Relaxed structures from a DFT study of a neutral Cd atom on Ga's site in clean GaAs(001)-β2(2×4)

They can include metastable forms and reference structures, such as a clean host or a free molecule. Learned potentials proposed many of the starting structures, and made any amorphous part.

A slab (As88CdGa75H24, net moment 1 μB), relaxed in r2SCAN+rVV10 with the first 56 atoms held:
188
Lattice="15.9741 0 0 0 15.9741 0 0 0 27.5" pbc="T T F"
H 0.833 0 6
H 3.16 0 6
H 7.154 0 6
H 8.82 0 6
H 11.147 0 6
H 15.141 0 6
H 3.16 3.994 6
H 4.827 3.994 6
H 7.154 3.994 6
H 11.147 3.994 6
H 12.814 3.994 6
H 15.141 3.994 6
H 0.833 7.987 6
H 3.16 7.987 6
H 7.154 7.987 6
H 8.82 7.987 6
H 11.147 7.987 6
H 15.141 7.987 6
H 3.16 11.981 6
H 4.827 11.981 6
H 7.154 11.981 6
H 11.147 11.981 6
H 12.814 11.981 6
H 15.141 11.981 6
As 1.997 0 6.994
As 5.99 0 6.994
As 9.984 0 6.994
As 13.977 0 6.994
As 1.997 3.994 6.994
As 5.99 3.994 6.994
As 9.984 3.994 6.994
As 13.977 3.994 6.994
As 1.997 7.987 6.994
As 5.99 7.987 6.994
As 9.984 7.987 6.994
As 13.977 7.987 6.994
As 1.997 11.981 6.994
As 5.99 11.981 6.994
As 9.984 11.981 6.994
As 13.977 11.981 6.994
Ga 1.997 1.997 8.406
Ga 5.99 1.997 8.406
Ga 9.984 1.997 8.406
Ga 13.977 1.997 8.406
Ga 1.997 5.99 8.406
Ga 5.99 5.99 8.406
Ga 9.984 5.99 8.406
Ga 13.977 5.99 8.406
Ga 1.997 9.984 8.406
Ga 5.99 9.984 8.406
Ga 9.984 9.984 8.406
Ga 13.977 9.984 8.406
Ga 1.997 13.977 8.406
Ga 5.99 13.977 8.406
Ga 9.984 13.977 8.406
Ga 13.977 13.977 8.406
As 11.989 1.939 9.803
As 0.028 2.004 9.804
As 4.006 1.965 9.83
As 8.013 2.027 9.83
As 0.021 5.973 9.813
As 4.015 6.029 9.811
As 8.005 5.965 9.811
As 12.001 6.029 9.815
As 4.007 9.945 9.831
As 0.028 10.02 9.806
As 8.015 10.004 9.832
As 11.993 9.959 9.81
As 8.003 13.95 9.809
As 0.02 13.96 9.81
As 4.014 14.019 9.809
As 11.998 14.018 9.81
Ga 0.077 3.978 11.221
Ga 4.02 4.011 11.203
Ga 12.032 3.972 11.163
Ga 0.033 8.006 11.212
Ga 8.051 7.968 11.235
Ga 0.084 11.992 11.241
Ga 4.027 11.997 11.193
Ga 12.03 11.992 11.185
Ga 0.037 15.969 11.232
Ga 8.042 15.963 11.222
Ga 8.097 4.009 11.264
Ga 4.072 7.971 11.29
Ga 12.082 7.997 11.274
Ga 8.092 11.993 11.256
Ga 4.078 15.966 11.283
Ga 12.077 15.967 11.289
As 14.028 3.925 12.515
As 2.048 4.038 12.647
As 6.044 3.998 12.595
As 14.067 8.056 12.642
As 2.061 12.013 12.644
As 6.045 11.982 12.592
As 10.083 12.01 12.649
As 14.031 12.027 12.594
As 6.073 0.002 12.68
As 10.094 4.035 12.651
As 2.039 7.949 12.663
As 10.055 7.944 12.67
As 6.074 7.982 12.682
As 2.047 15.949 12.659
As 10.041 15.947 12.661
As 14.056 15.944 12.706
Ga 2.073 2.024 14.004
Ga 10.028 2.02 14.007
Ga 14.033 2.041 14.01
Ga 2.076 9.995 14
Ga 6.054 10.016 14.047
Ga 10.03 9.993 14.006
Ga 14.037 10.051 14.004
Ga 6.055 13.944 14.046
Ga 6.053 2.035 14.051
Cd 14.033 5.928 14.11
Ga 6.054 5.955 14.055
Ga 14.038 13.935 14.107
Ga 1.989 13.963 14.135
Ga 10.117 13.961 14.138
Ga 1.983 5.974 14.171
Ga 10.123 5.967 14.179
As 0.094 2.064 15.379
As 4.051 2.053 15.444
As 8.051 2.061 15.447
As 12.004 2.052 15.387
As 0.097 10.027 15.377
As 4.053 10.034 15.44
As 8.053 10.041 15.442
As 12.009 10.008 15.383
As 4.063 5.937 15.467
As 8.043 5.928 15.469
As 4.052 13.927 15.456
As 8.054 13.918 15.459
As 15.969 13.948 15.613
As 12.109 13.951 15.617
As 0.085 5.962 15.731
As 12.027 5.953 15.735
Ga 8.065 0.006 16.748
Ga 4.039 0.007 16.753
Ga 12.279 0.129 16.841
Ga 15.797 0.134 16.828
Ga 4.036 7.993 16.76
Ga 8.064 7.992 16.754
Ga 12.265 8.103 16.878
Ga 15.805 8.119 16.865
Ga 12.172 3.871 17.033
Ga 15.891 3.875 17.029
Ga 4.102 3.989 16.978
Ga 7.999 3.989 16.99
Ga 12.199 11.852 16.982
Ga 15.878 11.859 16.987
Ga 4.102 11.976 16.961
Ga 8.004 11.974 16.972
As 1.955 0.027 18.105
As 6.053 0.002 18.086
As 10.142 0.029 18.111
As 1.968 8.034 18.131
As 6.051 7.994 18.093
As 10.125 8.034 18.136
As 14.043 0.696 18.446
As 2.082 3.972 18.44
As 2.069 11.972 18.405
As 10.037 11.97 18.414
As 14.035 3.22 18.524
As 6.047 3.98 18.528
As 10.016 3.971 18.454
As 14.04 8.712 18.463
As 14.037 11.239 18.507
As 6.049 11.968 18.505
Ga 2.648 14.122 19.442
Ga 9.452 14.12 19.446
Ga 2.685 1.849 19.505
Ga 9.408 1.848 19.514
Ga 2.651 6.141 19.46
Ga 9.439 6.142 19.467
Ga 2.69 9.866 19.508
Ga 9.405 9.865 19.514
Ga 6.047 6.202 19.746
Ga 6.05 14.175 19.728
Ga 6.048 1.767 19.764
Ga 6.048 9.769 19.76
As 4.106 14.683 21.243
As 7.991 14.678 21.246
As 4.12 1.212 21.291
As 7.972 1.208 21.297
As 4.104 6.73 21.259
As 7.984 6.732 21.266
As 4.126 9.239 21.3
As 7.965 9.241 21.304

A slab (As88CdGa75H24, net moment 1 μB), relaxed in r2SCAN+rVV10 with the first 56 atoms held:
188
Lattice="15.9741 0 0 0 15.9741 0 0 0 27.5" pbc="T T F"
H 0.833 0 6
H 3.16 0 6
H 7.154 0 6
H 8.82 0 6
H 11.147 0 6
H 15.141 0 6
H 3.16 3.994 6
H 4.827 3.994 6
H 7.154 3.994 6
H 11.147 3.994 6
H 12.814 3.994 6
H 15.141 3.994 6
H 0.833 7.987 6
H 3.16 7.987 6
H 7.154 7.987 6
H 8.82 7.987 6
H 11.147 7.987 6
H 15.141 7.987 6
H 3.16 11.981 6
H 4.827 11.981 6
H 7.154 11.981 6
H 11.147 11.981 6
H 12.814 11.981 6
H 15.141 11.981 6
As 1.997 0 6.994
As 5.99 0 6.994
As 9.984 0 6.994
As 13.977 0 6.994
As 1.997 3.994 6.994
As 5.99 3.994 6.994
As 9.984 3.994 6.994
As 13.977 3.994 6.994
As 1.997 7.987 6.994
As 5.99 7.987 6.994
As 9.984 7.987 6.994
As 13.977 7.987 6.994
As 1.997 11.981 6.994
As 5.99 11.981 6.994
As 9.984 11.981 6.994
As 13.977 11.981 6.994
Ga 1.997 1.997 8.406
Ga 5.99 1.997 8.406
Ga 9.984 1.997 8.406
Ga 13.977 1.997 8.406
Ga 1.997 5.99 8.406
Ga 5.99 5.99 8.406
Ga 9.984 5.99 8.406
Ga 13.977 5.99 8.406
Ga 1.997 9.984 8.406
Ga 5.99 9.984 8.406
Ga 9.984 9.984 8.406
Ga 13.977 9.984 8.406
Ga 1.997 13.977 8.406
Ga 5.99 13.977 8.406
Ga 9.984 13.977 8.406
Ga 13.977 13.977 8.406
As 0.02 2.016 9.82
As 4.007 1.959 9.828
As 8.012 2.024 9.829
As 11.998 1.955 9.82
As 0.026 5.958 9.798
As 4.015 6.033 9.808
As 8.004 5.967 9.808
As 11.991 6.021 9.799
As 4.007 9.948 9.828
As 12.001 9.942 9.824
As 0.017 10.006 9.824
As 8.013 10.012 9.829
As 0.026 13.972 9.797
As 4.015 14.018 9.807
As 8.004 13.952 9.808
As 11.995 14.026 9.805
Ga 0.087 3.998 11.239
Ga 4.029 4.011 11.19
Ga 12.031 3.998 11.181
Ga 0.03 7.962 11.22
Ga 8.047 7.976 11.226
Ga 0.078 12 11.233
Ga 4.026 11.997 11.194
Ga 12.033 11.995 11.178
Ga 0.039 15.971 11.234
Ga 8.043 15.961 11.223
Ga 8.091 4.011 11.254
Ga 4.076 7.976 11.285
Ga 12.085 7.964 11.282
Ga 8.094 11.996 11.258
Ga 4.082 15.96 11.282
Ga 12.08 15.969 11.29
As 14.033 12.099 12.536
As 2.064 4.032 12.641
As 6.045 3.996 12.591
As 10.083 4.03 12.644
As 14.032 3.99 12.589
As 2.059 12.015 12.641
As 6.045 11.981 12.592
As 10.086 12.009 12.649
As 14.059 0.002 12.707
As 14.063 7.895 12.653
As 2.045 7.967 12.655
As 6.075 7.989 12.677
As 10.047 7.966 12.66
As 2.052 15.943 12.657
As 10.042 15.942 12.659
As 6.075 15.971 12.682
Ga 2.085 2.017 13.995
Ga 6.055 2.031 14.046
Ga 10.024 2.015 13.998
Ga 14.04 2.046 14.033
Ga 6.055 5.959 14.044
Ga 2.12 10.005 14.018
Ga 6.054 10.018 14.05
Ga 9.983 10.002 14.027
Ga 6.056 13.939 14.05
Ga 14.038 5.925 14.075
Ga 1.989 5.985 14.132
Ga 10.118 5.981 14.136
Cd 14.035 10.041 14.086
Ga 14.039 13.947 14.095
Ga 1.988 13.958 14.138
Ga 10.121 13.957 14.142
As 4.056 2.049 15.441
As 11.997 2.04 15.381
As 0.111 2.053 15.378
As 8.053 2.057 15.443
As 4.052 5.943 15.453
As 8.056 5.934 15.456
As 4.083 10.04 15.453
As 8.021 10.047 15.457
As 11.875 10.045 15.466
As 0.234 10.057 15.459
As 4.052 13.925 15.46
As 8.057 13.915 15.463
As 12.118 5.974 15.604
As 15.964 5.97 15.601
As 12.115 13.948 15.618
As 15.967 13.945 15.613
Ga 8.067 0.003 16.747
Ga 4.041 0.004 16.754
Ga 12.28 0.121 16.841
Ga 15.801 0.126 16.828
Ga 4.039 7.991 16.758
Ga 8.063 7.99 16.754
Ga 15.815 8.124 16.836
Ga 12.255 8.119 16.85
Ga 12.198 3.885 16.977
Ga 15.883 3.889 16.982
Ga 4.105 3.995 16.959
Ga 8.004 3.994 16.97
Ga 12.169 11.863 17.017
Ga 15.907 11.868 17.018
Ga 4.106 11.982 16.978
Ga 8.001 11.981 16.989
As 1.957 0.011 18.108
As 6.055 0.009 18.087
As 10.145 0.01 18.111
As 1.964 7.985 18.123
As 6.052 7.988 18.093
As 10.132 7.983 18.129
As 14.045 0.72 18.436
As 2.07 3.986 18.403
As 10.039 3.987 18.41
As 14.041 8.709 18.424
As 2.085 11.986 18.44
As 14.04 3.246 18.492
As 6.051 3.993 18.504
As 14.039 11.233 18.502
As 6.05 11.982 18.528
As 10.022 11.985 18.45
Ga 2.67 1.86 19.472
Ga 9.435 1.86 19.475
Ga 2.667 6.119 19.47
Ga 9.431 6.118 19.477
Ga 2.673 9.84 19.489
Ga 9.425 9.838 19.494
Ga 2.67 14.131 19.477
Ga 9.432 14.13 19.483
Ga 6.053 1.793 19.744
Ga 6.049 6.197 19.743
Ga 6.052 14.201 19.748
Ga 6.049 9.765 19.76
As 4.118 1.273 21.268
As 7.986 1.274 21.271
As 4.114 6.712 21.269
As 7.98 6.711 21.274
As 4.115 9.221 21.281
As 7.98 9.221 21.286
As 4.116 14.742 21.268
As 7.985 14.743 21.273

A slab (As88CdGa75H24, net moment 1 μB), relaxed in r2SCAN+rVV10 with the first 56 atoms held:
188
Lattice="15.9741 0 0 0 15.9741 0 0 0 27.5" pbc="T T F"
H 0.833 0 6
H 3.16 0 6
H 7.154 0 6
H 8.82 0 6
H 11.147 0 6
H 15.141 0 6
H 3.16 3.994 6
H 4.827 3.994 6
H 7.154 3.994 6
H 11.147 3.994 6
H 12.814 3.994 6
H 15.141 3.994 6
H 0.833 7.987 6
H 3.16 7.987 6
H 7.154 7.987 6
H 8.82 7.987 6
H 11.147 7.987 6
H 15.141 7.987 6
H 3.16 11.981 6
H 4.827 11.981 6
H 7.154 11.981 6
H 11.147 11.981 6
H 12.814 11.981 6
H 15.141 11.981 6
As 1.997 0 6.994
As 5.99 0 6.994
As 9.984 0 6.994
As 13.977 0 6.994
As 1.997 3.994 6.994
As 5.99 3.994 6.994
As 9.984 3.994 6.994
As 13.977 3.994 6.994
As 1.997 7.987 6.994
As 5.99 7.987 6.994
As 9.984 7.987 6.994
As 13.977 7.987 6.994
As 1.997 11.981 6.994
As 5.99 11.981 6.994
As 9.984 11.981 6.994
As 13.977 11.981 6.994
Ga 1.997 1.997 8.406
Ga 5.99 1.997 8.406
Ga 9.984 1.997 8.406
Ga 13.977 1.997 8.406
Ga 1.997 5.99 8.406
Ga 5.99 5.99 8.406
Ga 9.984 5.99 8.406
Ga 13.977 5.99 8.406
Ga 1.997 9.984 8.406
Ga 5.99 9.984 8.406
Ga 9.984 9.984 8.406
Ga 13.977 9.984 8.406
Ga 1.997 13.977 8.406
Ga 5.99 13.977 8.406
Ga 9.984 13.977 8.406
Ga 13.977 13.977 8.406
As 12.008 1.943 9.807
As 0.018 2.021 9.823
As 4.008 1.961 9.828
As 8.003 2.007 9.814
As 0.019 5.969 9.813
As 4.015 6.028 9.809
As 8.002 5.968 9.808
As 12 6.033 9.814
As 4.008 9.941 9.829
As 0.018 9.996 9.824
As 8.004 10.017 9.813
As 12.009 9.955 9.807
As 0.019 13.956 9.812
As 4.015 14.018 9.808
As 8.004 13.957 9.809
As 12 14.021 9.811
Ga 4.031 4.009 11.2
Ga 8.087 3.991 11.239
Ga 12.014 3.98 11.168
Ga 0.029 7.974 11.243
Ga 8.048 7.991 11.211
Ga 0.083 11.982 11.239
Ga 4.033 11.992 11.189
Ga 8.089 11.993 11.249
Ga 12.027 11.989 11.179
Ga 0.039 15.97 11.23
Ga 8.044 15.961 11.228
Ga 0.072 4.002 11.252
Ga 4.084 7.969 11.289
Ga 12.063 8.001 11.275
Ga 4.085 15.963 11.281
Ga 12.075 15.969 11.287
As 2.058 4.031 12.644
As 6.048 3.998 12.594
As 10.074 3.962 12.584
As 14.015 4.023 12.601
As 10.038 8.025 12.598
As 2.065 12.009 12.636
As 6.047 11.976 12.591
As 10.082 12.029 12.643
As 14.029 11.993 12.592
As 6.075 -0.001 12.683
As 2.049 7.948 12.66
As 6.081 7.971 12.681
As 14.044 7.956 12.711
As 2.053 15.946 12.653
As 10.044 15.934 12.664
As 14.057 15.961 12.704
Ga 2.085 2.017 14.001
Ga 10.024 2.015 13.985
Ga 14.031 2.053 14.035
Ga 2.085 9.996 13.997
Ga 6.061 10.005 14.043
Ga 10.025 10.005 13.975
Ga 14.032 10.022 14.032
Ga 6.06 13.938 14.043
Ga 6.063 2.035 14.05
Ga 6.045 5.948 14.074
Ga 14.053 5.937 14.147
Ga 14.037 13.926 14.094
Ga 1.999 13.958 14.124
Ga 10.112 13.961 14.132
Ga 1.992 5.971 14.153
Cd 10.185 5.984 14.204
As 0.105 2.047 15.375
As 4.058 2.049 15.442
As 8.057 2.064 15.45
As 11.998 2.056 15.392
As 0.105 10.033 15.372
As 4.058 10.027 15.436
As 8.058 10.024 15.439
As 11.998 9.998 15.386
As 4.041 5.931 15.465
As 7.971 5.904 15.526
As 4.056 13.921 15.451
As 8.055 13.911 15.462
As 0.019 5.954 15.633
As 0.001 13.942 15.591
As 12.11 13.947 15.604
As 12.248 5.954 15.767
Ga 4.046 0.001 16.747
Ga 8.065 0.006 16.742
Ga 12.286 0.121 16.832
Ga 15.803 0.112 16.819
Ga 4.04 7.986 16.756
Ga 8.032 7.97 16.758
Ga 15.795 8.121 16.846
Ga 12.328 8.116 16.904
Ga 15.879 3.858 17.012
Ga 4.106 3.985 16.977
Ga 7.962 3.989 17.008
Ga 12.202 11.854 16.972
Ga 15.889 11.869 16.977
Ga 4.11 11.969 16.957
Ga 8.003 11.959 16.966
Ga 12.251 3.855 17.053
As 1.958 0.01 18.092
As 6.053 0.005 18.086
As 10.15 0.015 18.1
As 1.954 8.002 18.105
As 6.033 8.011 18.113
As 10.143 7.994 18.097
As 14.055 0.644 18.444
As 2.068 3.972 18.416
As 10.037 3.976 18.415
As 2.07 11.962 18.391
As 10.042 11.959 18.401
As 14.076 8.764 18.486
As 14.05 11.282 18.501
As 6.05 11.965 18.507
As 14.073 3.163 18.555
As 6.027 3.967 18.557
Ga 2.645 14.108 19.438
Ga 9.453 14.11 19.437
Ga 2.663 1.842 19.487
Ga 9.428 1.854 19.482
Ga 2.64 6.129 19.459
Ga 9.446 6.127 19.452
Ga 2.656 9.843 19.486
Ga 9.426 9.831 19.472
Ga 6.032 6.202 19.746
Ga 6.046 14.176 19.723
Ga 6.03 1.761 19.776
Ga 6.024 9.776 19.777
As 7.984 6.724 21.246
As 4.096 14.677 21.239
As 7.993 14.688 21.234
As 4.093 1.207 21.283
As 7.983 1.22 21.27
As 4.084 6.728 21.261
As 4.082 9.238 21.293
As 7.979 9.231 21.269
